DFT results

Within r²SCAN, interstitial H near the interface of orthorhombic HfO2(100) on amorphous SiO2 (4.0 Å into the orthorhombic HfO2 from interface 2, bonded to 1 O at charge +1, bonded to 3 Hf at charge -1, Fermi level at the VBM of orthorhombic HfO2, against H2 molecules) (remark: one site in one model; the H stays a proton, with its electrons on the stack's own atoms; not checked against measurements) is found to have a formation energy (charge 0) of 2.50 eV.
Within r²SCAN+rVV10//rev-vdW-DF2, CHOH adsorbed on Ru(0001) already carrying 2.9 CH2CHCH2 adsorbates per square nanometre (slab area 1.02 × 10⁻¹⁴ cm² per cell) (remark: the same calculation in rev-vdW-DF2 missed its lab check on clean surfaces; an adsorbed state may be short-lived) is found to have a formation energy (against CH4(g), H2O(g) and H2(g)) of 1.49 eV and a change in adsorption energy from the clean surface (positive if weaker) of 0.29 eV.
Within rev-vdW-DF2, AlH(N(CH3)2) adsorbed on Al-terminated D023-ZrAl3(110) (remark: this method missed its lab check) is found to have a formation energy (against Al(s), CH4(g), NH3(g) and H2(g)) of 0.26 eV.
an O vacancy near the interface of Al2O3 on Ge(001) (0.4 Å into the amorphous Al2O3 from interface 1, the upper (001) face of Ge against Al2O3, at a site bonded to 1 Al + 2 Ge, Fermi level at the VBM of Ge, against O2 molecules) was studied in r²SCAN (remark: one site in one model; includes a wider rearrangement of the stack; the carrier is trapped on other atoms nearby; its rebonding leaves an atom further out short of a bond; not checked against measurements), where its formation energy (charge -1) equals 4.07 eV and its formation energy (charge -2) equals 4.47 eV.
interstitial hydrogen in amorphous indium germanium oxide (In:Ge = 5:1) (mean over sites, Fermi level at the conduction band minimum, against ½H2) was studied in DD-PBE0 (remark: a learned potential made the glass; not checked against measurements; some of its traps are shallow in r2SCAN, and may ionise in a larger cell), where its formation energy (charge -1) equals 0.41 eV.
Ag_i near the a-Al2O3/a-InGa3Zn2O8 interface (1.5 Å into the amorphous InGa3Zn2O8 from interface 2, bonded to 4 O at charge +3, bonded to 3 O + 1 Zn at charge +1, Fermi level at the VBM of amorphous InGa3Zn2O8, against fcc Ag) was studied in HISS (remark: one site in one model; includes a wider rearrangement of the stack; a hybrid's energy for a metal is a doubtful reference; not checked against measurements), where its formation energy (charge +1) equals -2.05 eV.
Within optB88-vdW//rev-vdW-DF2, adsorbed Al(N(CH3)2)F on RuAl(110) with mixed Al/Ru termination (remark: the same calculation in rev-vdW-DF2 missed its lab check) is found to have a formation energy (against Al(s), CH4(g), NH3(g), HF(g) and H2(g)) of -2.04 eV.
Within rev-vdW-DF2, Ru(chd) adsorbed on Ru/Si-terminated CsCl-type RuSi(110) precovered with 14.4 Si per nm² (0.97 nm² cell, chd: 1,3-cyclohexadiene) (remark: this method missed its lab check on clean surfaces; the surface itself rearranges) is found to have a formation energy (against Ru(s), CH4(g) and H2(g)) of 4.69 eV and a change in adsorption energy from the clean surface (positive if weaker) of -1.15 eV.